According to rev-vdW-DF2, the band of the torsion of OH bonded to Si (mixed with the Mo-C stretch of C bonded to Mo and O; one mode per cell) at the reacting site after the step Mo(CO)6 → Mo(CO)5* + CO on low-cristobalite SiO2(101) (single-silanol coverage: 4.9 nm⁻²) (computational cell 1.6 nm² in area) (remark: not checked against measurements; the product may have lower forms; less sure, as it couples to atoms that were held) has an infrared intensity (per cell, field normal to the surface) of 0.1 km/mol.